Relaxed structures from a DFT study of Y on W's site at the 1/2⟨111⟩ 71° mixed dislocation in W (Im-3m)

They can include metastable forms and reference structures, such as a clean host or a free molecule. Learned potentials proposed many of the starting structures, and made any amorphous part.

The defect in the dipole's cell (W608Y), relaxed in PBEsol with the first 420 atoms held:
609
Lattice="37.532 0 -0.4553 1.2473 31.2353 0.4388 0 0 8.1959" pbc="T T T"
W 36.922 8.81 -0.157
W 33.022 10.916 -0.154
W 36.726 13.341 -0.213
W 29.279 4.149 -0.1
W 21.42 4.219 -0.142
W 37.208 4.397 -0.07
W 25.363 6.362 -0.116
W 33.159 6.452 -0.11
W 17.566 6.561 -0.118
W 29.231 8.595 -0.12
W 21.526 8.669 -0.101
W 25.385 10.83 -0.106
W 17.797 11.057 -0.054
W 29.192 13.066 -0.135
W 21.614 13.177 -0.065
W 37.399 0.061 0.01
W 13.908 8.953 -0.039
W 6.756 9.249 0.12
W 10.371 11.446 0.058
W 6.653 13.708 0.131
W 2.994 11.273 0.212
W 3.523 6.744 0.343
W 3.838 2.419 0.469
W 7.911 0.322 0.568
W 7.907 4.784 0.565
W 15.943 0.062 0.672
W 20.04 2.066 0.737
W 11.978 2.424 0.666
W 35.546 11.012 0.735
W 24.043 4.155 0.781
W 31.907 4.207 0.823
W 16.131 4.413 0.751
W 27.957 6.356 0.797
W 20.171 6.474 0.792
W 35.771 6.537 0.798
W 12.288 6.76 0.789
W 24.091 8.611 0.802
W 31.803 8.641 0.783
W 16.423 8.842 0.838
W 27.934 10.818 0.79
W 20.313 10.959 0.836
W 24.13 13.098 0.822
W 31.718 13.124 0.751
W 35.968 2.169 0.872
W 12.826 11.303 0.92
W 16.62 13.393 0.892
W 20.399 15.504 0.876
W 16.709 17.959 0.935
W 9.076 9.259 1.008
W 9.16 13.718 0.997
W 12.926 15.843 0.955
W 9.161 18.182 1.005
W 5.337 20.39 1.029
W 12.977 20.359 0.983
W 16.852 22.491 0.982
W 9.16 22.655 1.008
W 13.052 24.835 1.013
W 5.264 24.85 1.003
W 17.036 26.93 1.043
W 9.16 27.111 1.008
W 5.193 29.272 0.968
W 13.122 29.267 1.047
W 5.451 11.428 1.072
W 1.678 13.475 1.123
W 5.385 15.907 1.051
W 1.591 18.018 1.079
W 1.912 8.925 1.174
W 2.36 4.516 1.311
W 6.277 6.861 1.318
W 2.561 0.18 1.399
W 6.558 2.53 1.437
W 10.575 0.283 1.526
W 14.682 2.297 1.61
W 10.719 4.663 1.593
W 34.229 13.221 1.635
W 37.92 15.684 1.569
W 26.66 4.128 1.707
W 18.784 4.309 1.671
W 34.549 4.293 1.742
W 22.768 6.404 1.702
W 30.556 6.389 1.712
W 14.949 6.658 1.708
W 26.66 8.584 1.707
W 18.968 8.748 1.732
W 34.368 8.715 1.682
W 30.483 10.849 1.685
W 22.843 10.88 1.731
W 26.659 13.057 1.709
W 11.452 9.096 1.848
W 15.3 11.17 1.795
W 19.111 13.28 1.779
W 22.894 15.396 1.759
W 15.421 15.735 1.838
W 19.2 17.846 1.822
W 7.911 11.514 1.931
W 11.654 13.638 1.864
W 7.902 15.95 1.929
W 11.69 18.141 1.892
W 15.507 20.279 1.878
W 7.886 20.421 1.924
W 4.017 22.598 1.932
W 11.729 22.629 1.912
W 15.649 24.765 1.923
W 7.863 24.883 1.917
W 3.912 27.032 1.891
W 11.777 27.084 1.933
W 7.839 29.327 1.903
W 4.376 9.074 2.019
W 4.16 13.613 1.998
W 4.102 18.114 1.963
W 15.78 29.173 1.978
W 19.877 31.177 2.043
W 0.517 11.131 2.072
W 0.861 6.637 2.158
W 5.245 0.282 2.342
W 1.129 2.289 2.257
W 5.096 4.655 2.27
W 9.261 2.533 2.429
W 13.256 0.18 2.469
W 17.369 2.176 2.541
W 9.531 6.867 2.54
W 36.726 13.341 2.519
W 29.279 4.149 2.632
W 21.42 4.219 2.59
W 13.451 4.529 2.555
W 25.363 6.362 2.616
W 33.159 6.452 2.622
W 17.566 6.561 2.614
W 29.231 8.595 2.612
W 21.526 8.669 2.631
W 36.922 8.81 2.575
W 25.385 10.83 2.626
W 33.022 10.916 2.578
W 29.192 13.066 2.597
W 37.399 0.061 2.742
W 37.208 4.397 2.662
W 13.908 8.953 2.693
W 17.797 11.057 2.678
W 21.614 13.177 2.667
W 14.137 13.515 2.74
W 17.91 15.619 2.723
W 10.371 11.446 2.79
W 10.42 15.925 2.807
W 14.206 18.062 2.78
W 6.628 18.173 2.849
W 18.023 20.182 2.768
W 10.435 20.409 2.82
W 6.588 22.644 2.835
W 14.294 22.57 2.815
W 18.254 24.677 2.832
W 10.456 24.877 2.831
W 6.541 27.09 2.815
W 2.529 29.18 2.769
W 10.478 29.326 2.844
W 6.756 9.249 2.852
W 2.994 11.273 2.944
W 6.653 13.708 2.863
W 2.88 15.809 2.904
W 2.798 20.323 2.869
W 14.401 27.02 2.856
W 18.451 29.062 2.905
W 3.523 6.744 3.075
W 3.838 2.419 3.201
W 7.911 0.322 3.3
W 7.907 4.784 3.297
W 15.943 0.062 3.404
W 11.978 2.424 3.398
W 20.04 2.066 3.469
W 24.043 4.155 3.513
W 16.131 4.413 3.483
W 27.957 6.356 3.529
W 20.171 6.474 3.524
W 35.771 6.537 3.53
W 12.288 6.76 3.521
W 24.091 8.611 3.534
W 31.803 8.641 3.515
W 27.934 10.818 3.522
W 35.546 11.012 3.467
W 31.718 13.124 3.483
W 35.968 2.169 3.604
W 31.907 4.207 3.555
W 16.423 8.842 3.57
W 20.313 10.959 3.568
W 24.13 13.098 3.554
W 16.62 13.393 3.624
W 20.399 15.504 3.608
W 9.076 9.259 3.741
W 12.826 11.303 3.652
W 9.16 13.718 3.729
W 12.926 15.843 3.687
W 16.709 17.959 3.667
W 9.161 18.182 3.737
W 12.977 20.359 3.715
W 16.852 22.491 3.714
W 9.16 22.655 3.74
W 13.052 24.835 3.745
W 5.264 24.85 3.735
W 9.16 27.111 3.74
W 5.193 29.272 3.7
W 5.451 11.428 3.804
W 5.385 15.907 3.783
W 1.591 18.018 3.811
W 5.337 20.39 3.761
W 17.036 26.93 3.775
W 13.122 29.267 3.779
W 1.912 8.925 3.906
W 1.678 13.475 3.855
W 2.36 4.516 4.043
W 6.277 6.861 4.05
W 2.561 0.18 4.131
W 6.558 2.53 4.169
W 10.576 0.283 4.258
W 14.682 2.297 4.342
W 10.719 4.663 4.325
W 37.92 15.684 4.301
W 26.66 4.128 4.439
W 18.784 4.309 4.403
W 22.768 6.404 4.434
W 30.556 6.389 4.444
W 14.949 6.658 4.44
W 26.66 8.584 4.439
W 34.368 8.715 4.414
W 30.483 10.849 4.417
W 26.659 13.057 4.441
W 34.229 13.221 4.367
W 34.549 4.293 4.474
W 18.968 8.748 4.464
W 22.843 10.88 4.463
W 15.3 11.17 4.526
W 19.111 13.28 4.511
W 22.894 15.396 4.491
W 11.452 9.096 4.58
W 11.655 13.638 4.596
W 15.421 15.735 4.57
W 19.2 17.846 4.554
W 11.69 18.141 4.624
W 15.507 20.279 4.61
W 11.729 22.629 4.644
W 7.863 24.883 4.649
W 3.912 27.032 4.623
W 7.839 29.327 4.635
W 7.911 11.514 4.663
W 4.16 13.613 4.73
W 7.902 15.95 4.661
W 4.102 18.114 4.695
W 7.886 20.421 4.656
W 4.017 22.598 4.664
W 15.649 24.765 4.655
W 11.777 27.084 4.665
W 15.78 29.173 4.71
W 4.376 9.074 4.751
W 0.517 11.131 4.804
W 19.877 31.177 4.775
W 0.861 6.637 4.89
W 1.129 2.289 4.989
W 5.096 4.655 5.002
W 5.245 0.282 5.074
W 13.256 0.18 5.201
W 9.261 2.533 5.161
W 17.369 2.176 5.273
W 21.42 4.219 5.322
W 13.451 4.529 5.287
W 25.363 6.362 5.348
W 17.566 6.561 5.346
W 9.53 6.866 5.272
W 29.231 8.595 5.344
W 36.922 8.81 5.307
W 33.022 10.916 5.31
W 29.192 13.066 5.329
W 36.726 13.341 5.251
W 29.279 4.149 5.364
W 37.207 4.397 5.394
W 33.159 6.452 5.354
W 21.526 8.669 5.363
W 13.908 8.953 5.425
W 25.385 10.83 5.358
W 17.797 11.057 5.41
W 21.614 13.177 5.399
W 37.399 0.061 5.474
W 10.371 11.446 5.522
W 14.137 13.515 5.472
W 17.91 15.619 5.455
W 10.42 15.925 5.539
W 14.206 18.062 5.511
W 18.023 20.182 5.5
W 14.294 22.57 5.547
W 6.541 27.09 5.547
W 2.529 29.18 5.501
W 6.756 9.249 5.584
W 6.653 13.708 5.595
W 2.88 15.809 5.636
W 6.628 18.173 5.581
W 2.798 20.323 5.601
W 10.435 20.409 5.552
W 6.588 22.644 5.567
W 18.254 24.677 5.564
W 10.456 24.877 5.563
W 14.401 27.02 5.588
W 18.451 29.062 5.637
W 10.478 29.326 5.576
W 2.994 11.273 5.676
W 3.523 6.744 5.807
W 3.838 2.419 5.933
W 7.911 0.322 6.032
W 7.907 4.784 6.029
W 15.943 0.062 6.136
W 11.978 2.424 6.13
W 20.04 2.066 6.201
W 24.043 4.155 6.245
W 16.131 4.413 6.215
W 31.803 8.641 6.246
W 35.546 11.012 6.199
W 31.718 13.124 6.215
W 35.968 2.169 6.336
W 31.907 4.207 6.287
W 27.957 6.356 6.261
W 20.171 6.474 6.256
W 35.771 6.537 6.262
W 12.288 6.76 6.253
W 24.091 8.611 6.266
W 16.423 8.842 6.302
W 27.934 10.818 6.254
W 20.313 10.959 6.3
W 24.13 13.098 6.286
W 20.399 15.504 6.34
W 12.826 11.303 6.384
W 16.62 13.393 6.356
W 12.926 15.843 6.419
W 16.709 17.959 6.399
W 12.977 20.359 6.447
W 16.852 22.491 6.446
W 5.193 29.272 6.432
W 9.076 9.26 6.472
W 5.451 11.428 6.536
W 9.16 13.718 6.46
W 5.385 15.907 6.515
W 1.591 18.018 6.543
W 9.161 18.182 6.469
W 5.337 20.39 6.493
W 9.16 22.655 6.472
W 13.052 24.835 6.477
W 5.264 24.85 6.467
W 17.036 26.93 6.507
W 9.16 27.111 6.472
W 13.122 29.267 6.511
W 1.912 8.925 6.638
W 1.678 13.475 6.587
W 2.36 4.516 6.775
W 6.277 6.861 6.782
W 2.561 0.18 6.863
W 6.558 2.53 6.901
W 10.575 0.283 6.99
W 37.92 15.684 7.033
W 14.682 2.297 7.074
W 18.784 4.309 7.135
W 10.719 4.663 7.057
W 34.368 8.715 7.146
W 30.483 10.849 7.149
W 34.229 13.221 7.099
W 26.66 4.128 7.171
W 34.549 4.293 7.206
W 22.768 6.404 7.166
W 30.556 6.389 7.176
W 14.949 6.658 7.172
W 26.66 8.584 7.171
W 18.968 8.748 7.196
W 22.843 10.88 7.195
W 26.659 13.057 7.173
W 19.111 13.28 7.243
W 22.894 15.396 7.223
W 11.452 9.096 7.312
W 15.3 11.17 7.259
W 11.654 13.638 7.328
W 15.421 15.735 7.302
W 19.2 17.846 7.286
W 15.507 20.279 7.342
W 7.911 11.514 7.395
W 7.902 15.95 7.393
W 4.102 18.114 7.427
W 11.69 18.141 7.356
W 7.886 20.421 7.388
W 4.017 22.598 7.396
W 11.729 22.629 7.376
W 15.649 24.765 7.387
W 7.863 24.883 7.381
W 3.912 27.032 7.355
W 11.777 27.084 7.397
W 15.78 29.173 7.442
W 7.839 29.327 7.367
W 4.376 9.074 7.483
W 0.517 11.131 7.536
W 4.16 13.613 7.462
W 19.877 31.177 7.507
W 0.861 6.637 7.622
W 1.129 2.289 7.721
W 5.096 4.655 7.734
W 5.245 0.282 7.806
W 13.256 0.18 7.933
W 9.261 2.532 7.893
W 17.369 2.176 8.005
W 13.451 4.529 8.019
W 9.531 6.866 8.004
W 14.137 13.515 8.204
W 17.91 15.619 8.187
W 14.206 18.062 8.244
W 18.023 20.182 8.232
W 2.529 29.18 8.234
W 10.42 15.925 8.271
W 6.628 18.173 8.313
W 2.798 20.323 8.333
W 10.435 20.409 8.284
W 6.588 22.644 8.299
W 14.294 22.57 8.279
W 18.254 24.677 8.296
W 10.456 24.877 8.295
W 14.401 27.02 8.32
W 6.541 27.09 8.279
W 10.478 29.326 8.308
W 2.88 15.809 8.368
W 18.451 29.062 8.369
W 25.34 1.917 -0.132
W 33.29 2.059 -0.055
W 26.194 24.39 0.143
W 22.348 26.718 0.153
W 22.557 31.067 0.242
W 26.526 28.735 0.26
W 30.744 26.625 0.411
W 30.572 30.955 0.369
W 34.968 24.6 0.549
W 34.691 28.95 0.458
W 35.313 20.102 0.644
W 35.436 15.55 0.69
W 31.671 17.606 0.717
W 31.477 22.134 0.692
W 27.98 1.913 0.808
W 27.916 15.283 0.787
W 27.911 19.699 0.787
W 24.167 17.606 0.852
W 20.524 20.07 0.922
W 24.385 22.157 0.886
W 1.455 22.524 1.033
W 20.861 24.58 1.005
W 1.272 26.946 0.972
W 25.054 26.601 1.102
W 21.128 28.948 1.101
W 25.235 30.968 1.185
W 29.251 28.715 1.264
W 33.258 31.058 1.312
Y 29.295 24.327 1.37
W 33.463 26.72 1.403
W 37.384 29.071 1.387
W 37.81 20.226 1.523
W 33.926 22.302 1.538
W 37.583 24.702 1.461
W 34.151 17.754 1.592
W 30.393 19.762 1.647
W 22.695 1.978 1.664
W 30.626 1.967 1.745
W 30.437 15.322 1.663
W 26.659 17.516 1.723
W 26.779 22 1.716
W 23.001 19.943 1.797
W 19.398 22.395 1.877
W 23.495 24.484 1.925
W 19.681 26.828 1.962
W 23.82 28.832 2.04
W 27.903 30.922 2.137
W 27.783 26.571 2.152
W 31.982 28.822 2.249
W 35.953 31.178 2.249
W 36.144 26.842 2.329
W 36.437 22.428 2.417
W 32.332 24.483 2.378
W 32.945 15.421 2.542
W 36.632 17.894 2.472
W 32.841 19.948 2.507
W 25.341 1.919 2.599
W 25.398 15.313 2.64
W 29.17 17.511 2.587
W 29.092 21.854 2.632
W 33.289 2.058 2.676
W 21.685 17.726 2.707
W 25.459 19.803 2.662
W 21.913 22.287 2.76
W 2.662 24.787 2.823
W 26.194 24.387 2.882
W 22.348 26.718 2.887
W 26.534 28.721 3.001
W 22.555 31.068 2.973
W 30.572 30.956 3.101
W 30.725 26.573 3.173
W 34.691 28.951 3.19
W 34.96 24.602 3.283
W 35.435 15.55 3.422
W 35.314 20.102 3.376
W 31.465 22.151 3.421
W 27.979 1.912 3.541
W 27.917 15.282 3.519
W 31.67 17.605 3.451
W 27.913 19.703 3.522
W 24.167 17.606 3.585
W 24.38 22.153 3.613
W 20.524 20.07 3.654
W 20.859 24.58 3.737
W 1.272 26.946 3.704
W 1.455 22.524 3.764
W 25.05 26.597 3.844
W 21.128 28.948 3.834
W 25.231 30.977 3.918
W 29.258 28.715 4.003
W 33.259 31.06 4.045
W 33.465 26.729 4.138
W 37.383 29.07 4.118
W 29.553 24.326 4.219
W 37.586 24.702 4.192
W 34.152 17.753 4.324
W 37.81 20.226 4.256
W 33.919 22.304 4.272
W 22.696 1.976 4.396
W 30.437 15.322 4.395
W 30.393 19.766 4.386
W 26.767 22.006 4.443
W 30.625 1.968 4.477
W 26.658 17.512 4.454
W 22.999 19.942 4.531
W 19.398 22.394 4.61
W 23.503 24.483 4.658
W 19.682 26.828 4.694
W 23.823 28.835 4.769
W 27.88 26.456 4.858
W 27.9 30.92 4.868
W 31.98 28.821 4.976
W 35.954 31.178 4.981
W 36.439 22.428 5.147
W 32.317 24.492 5.101
W 36.147 26.841 5.06
W 36.632 17.894 5.204
W 32.839 19.951 5.237
W 25.341 1.919 5.333
W 32.944 15.421 5.274
W 29.168 17.513 5.318
W 29.091 21.92 5.333
W 33.289 2.058 5.409
W 25.398 15.314 5.372
W 21.685 17.727 5.439
W 25.458 19.807 5.395
W 21.917 22.288 5.492
W 26.229 24.387 5.612
W 2.661 24.787 5.555
W 22.349 26.718 5.619
W 26.541 28.719 5.729
W 22.555 31.068 5.707
W 30.574 30.957 5.834
W 30.729 26.602 5.897
W 34.692 28.953 5.923
W 34.965 24.601 6.015
W 35.314 20.102 6.108
W 35.436 15.549 6.154
W 31.671 17.604 6.183
W 27.91 19.704 6.25
W 31.47 22.15 6.152
W 27.98 1.912 6.272
W 27.917 15.282 6.252
W 24.166 17.607 6.318
W 24.39 22.156 6.347
W 20.524 20.071 6.386
W 1.272 26.947 6.436
W 1.455 22.524 6.496
W 20.862 24.58 6.469
W 25.061 26.601 6.561
W 21.129 28.949 6.564
W 25.234 30.969 6.646
W 29.244 28.716 6.724
W 29.533 24.382 6.753
W 33.26 31.062 6.776
W 37.586 24.702 6.925
W 33.469 26.721 6.864
W 37.383 29.071 6.85
W 37.81 20.226 6.987
W 33.925 22.308 6.998
W 22.696 1.976 7.129
W 30.437 15.322 7.127
W 34.152 17.754 7.055
W 30.386 19.768 7.106
W 30.626 1.968 7.209
W 26.658 17.516 7.186
W 26.779 22.011 7.188
W 23.001 19.944 7.263
W 19.399 22.395 7.342
W 23.507 24.486 7.386
W 19.682 26.828 7.426
W 23.822 28.831 7.501
W 27.855 26.49 7.568
W 27.902 30.922 7.601
W 31.979 28.815 7.711
W 35.953 31.178 7.714
W 32.301 24.493 7.834
W 36.147 26.842 7.793
W 36.632 17.894 7.937
W 36.439 22.428 7.879
W 32.945 15.421 8.007
W 29.169 17.512 8.049
W 32.839 19.952 7.967
W 29.122 21.883 8.031
W 25.398 15.314 8.104
W 25.459 19.808 8.126
W 21.685 17.727 8.171
W 21.918 22.289 8.223
W 2.661 24.787 8.287
